Calculated properties

1. regular germanium-germanium bond with extra hydrogen close to the interface between GeO2 and Ge(001) (model 2), 0.0 Å into the Ge from interface 1: r²SCAN (remark: one site in one model; one charge is only metastable; the same calculation in HSE06 missed its lab check) (0/-1) charge transition level above the Ge VBM -0.04 eV
2. I loss from SiI3OCH3* to give SiI2OCH3* and I* on the Si-terminated (10-12) facet of NbSi2 already carrying 11.7 O adatoms per nm², 1.53 nm² cell: harmonic transition-state theory on rev-vdW-DF2 (remark: this method missed its lab check on clean surfaces' barriers; the surface itself rearranges; the layer has a lower arrangement that the search missed; the layer rearranges into a higher form than its reference, and a lower one may exist; may include a further rebuilding of the surface) log₁₀ of the forward rate constant k_f (s⁻¹) at 200 °C 5.4, log₁₀ of the forward rate constant k_f (s⁻¹) at 300 °C 6.7, log₁₀ of the forward rate constant k_f (s⁻¹) at 400 °C 7.6
3. ZnEt2 adsorbed on fluorinated hexagonal La2O3(0001), with 15.0 F per nm², coverage 0.83 per nm², intact: ωB97M-V//r²SCAN+rVV10 (remark: not checked against measurements; one of several forms of this termination; the surface is metastable, as it has a lower form) adsorption energy (negative if bound) -0.75 eV
4. cubic Y2O3 (space group Ia-3), antimony-on-yttrium substitution (SbY), charge -3, spin 1/2, on the Y site with 6 O at a mean 2.28 Å, about C2 symmetry, nucleus: O with 1 Sb at 2.15 Å and 3 Y at 2.15 to 2.18 Å, 2.15 Å from the atom with the most spin, mean of 2 alike: r²SCAN on HSE06 geometries (remark: this charge is never the stable one; in a test radical the isotropic part was over 25% off the all-electron value) isotropic ¹⁷O HFCC -29.1 MHz, A_dip(¹⁷O) (A∥ = A_iso + 2A_dip) -13.8 MHz
5. a free-standing (001) film of 6 cation layers cut from polar orthorhombic (Pca21) Hf0.5Zr0.5O2, polar axis c, Hf and Zr in alternate planes, with 1 H2O taken up on each face per 26 Å² cell, faces named by its polarization as cut: HSE06 on r²SCAN+rVV10 geometries (remark: not checked against measurements; the film left that phase as it relaxed, and what it became depends on the search) slab energy in excess of the bulk crystal and free H2O at 0 K, divided by the total area of both surfaces 0.384 J/m^2, E_form from bulk monoclinic P21/c and free molecular H2O at 0 K 172.8 meV per cation
6. a-InGaZnO (In:Ga:Zn = 2:3:1), O atom (bonded to 1 In, 1 Ga and 1 Zn; 2.83 Å from the defect) at interstitial H (charge -1; as H on metal; nearest metals Ga at 1.7 Å, Zn at 1.7 Å, Ga at 2.5 Å, In at 3.5 Å and In at 3.6 Å): r²SCAN (remark: not checked against measurements; a learned potential made the glass; usually not the lowest form at this charge; includes a lasting rearrangement of the glass; without the cell's charged background, about 0.2 eV higher per unit of positive charge; with the core hole its sign may differ) initial-state O 1s binding energy relative to the average for oxygen in the defect-free film -0.04 eV, defect-induced initial-state shift in the O 1s binding energy of the same atom 0.05 eV
7. ordered In0.25Al0.75As (space group P-43m), nickel-on-indium substitution (NiIn), an ordered alloy: HSE shortest Ni–As separation, defect charge 0 2.40 angstrom, distance of the Ni atom from the lattice site, charge 0 0.02 angstrom, shortest Ni–As separation, defect charge -1 2.40 angstrom, distance of the Ni atom from the lattice site, charge -1 0.13 angstrom, shortest Ni–As separation, defect charge -2 2.40 angstrom, distance of the Ni atom from the lattice site, charge -2 0.01 angstrom
8. added Ag atom in a-AlN, Fermi level at mid-gap: HSE06 on r²SCAN geometries (remark: not checked against measurements; a learned potential made the glass) preferred charge state 1 e
9. bilayer of BiTeI (Te-Bi-I from the bottom) midway between AbC AbC and AbC BcA stacking, sites lettered from the bottom, anions in capitals: rev-vdW-DF2 (remark: not checked against measurements) potential step ΔV (upper minus lower vacuum) -773.0 mV
10. α-Ge, substitutional bismuth impurity adjacent to a substitutional tin impurity (BiGe–SnGe), at the measured lattice, charge +1, atom: Sn with 3 Ge at 2.57 Å and 1 Bi at 2.81 Å, part of the defect: r²SCAN ΔSCF (remark: such values missed their lab check, which had only other elements; one k-point can split like atoms by about 0.3 eV) Sn 3d core-level shift with respect to Sn_Ge in the 0 charge state 0.36 eV, initial-state component of the Sn 3d XPS chemical shift, referenced to tin substituting for germanium in the 0 charge state 0.40 eV, final-state component of the Sn 3d CLS (vs. Sn_Ge with q = 0) -0.04 eV
11. a-InGaZnO (In:Ga:Zn = 10:1:1), H atom (neighbours Ga at 1.64 Å (which has 3 O), In at 2.30 Å (5 O); nearest O at 2.83 and 2.85 Å) at an O vacancy holding one H (charge +1; as H on metal; the missing O was bonded to 3 In and 1 Ga; nearest metals Ga at 1.9 Å, In at 2.3 Å, In at 2.5 Å, In at 2.8 Å and In at 3.5 Å): LAK on r²SCAN geometries (remark: such values missed their lab check, which had only other elements; a learned potential made the glass) ²H quadrupole coupling constant C_Q 0.061 MHz, electric field gradient asymmetry parameter 0.17
12. third transition state in the aqueous cleavage of the Si-N bond of SiF2-NH in the ring SiF2NH(SiH2NH) (a cluster model of silicon nitride) by H3PO4, 3 further explicit waters, etchant at 1 mol/L, associative path; at this point: H transfer: B3LYP-D4/C-PCM length of the Si–N bond to the leaving group 2.105 angstrom, imaginary frequency (absolute value) 830 cm-1
13. SnSe2/CdCl2 heterostructure (SnSe2 bottom, CdCl2 top), layers parallel, midway between AbC AbC and AbC BcA stacking, sites lettered from the bottom, anions in capitals, strained to a common lattice: optB86b-vdW (remark: not checked against measurements) potential step ΔV (upper minus lower vacuum) 64.9 mV
14. gaseous GeCl3(NEtMe), name: trichloro(ethylmethylamino)germane: G0W0@ωB97X-D3(BJ)//ωB97X-D3(BJ) binding energy of occupied level 7, counted from the highest, with levels of like energy grouped 13.4 eV, binding energy of occupied level 8, counted from the highest, with levels of like energy grouped 13.6 eV, binding energy of occupied level 9, counted from the highest, with levels of like energy grouped 14.0 eV, binding energy of occupied level 10, counted from the highest, with levels of like energy grouped 14.1 eV, binding energy of occupied level 11, counted from the highest, with levels of like energy grouped 14.4 eV, binding energy of occupied level 12, counted from the highest, with levels of like energy grouped 14.7 eV
15. hydroxylated α-Al2O3(0001), with 15.3 bridging OH per nm², reaction (O)2AlEt* + H2O → (O)2Al(OH)* + C2H6 (co-reactant's ligand exchange; following O-H* + AlEt3 → O-AlEt2* + C2H6 and then O-H* + O-AlEt2* → (O)2AlEt* + C2H6; the grafted Al is bonded to two O and one OH of the surface), 1.37 nm² cell: transition-state theory on HSE06-D3(BJ)//r²SCAN+rVV10 (remark: r2SCAN+rVV10 missed its lab check on barriers) log10 of the rate in s⁻¹ per unoccupied site for gas-phase reactant at 1 Torr crossing the barrier at 100 °C -3.0, log10 of the rate in s⁻¹ per unoccupied site for gas-phase reactant at 1 Torr crossing the barrier at 200 °C -1.8, log10 of the rate in s⁻¹ per unoccupied site for gas-phase reactant at 1 Torr crossing the barrier at 300 °C -1.0, log10 of the rate in s⁻¹ per unoccupied site for gas-phase reactant at 1 Torr crossing the barrier at 400 °C -0.4, log k (base 10, s⁻¹) referenced to the adsorbed state, T = 100 °C -0.3, log k (base 10, s⁻¹) referenced to the adsorbed state, T = 200 °C 2.5
16. La at the Σ5 (310)[001] symmetric tilt grain boundary in fcc Cu, one solute atom per 0.81 nm²: r²SCAN (remark: not checked against measurements) solute segregation energy at the as-cleaved fracture surface, no redistribution to more stable sites, relative to a substitutional site in bulk Cu (negative means attraction to the surface) -3.54 eV